a NiPd2Sn4(10-11) slab in R-3m (t_film = 10.8 Å) was studied in DFT-PBEsol, where its workfunction equals 4.4 eV.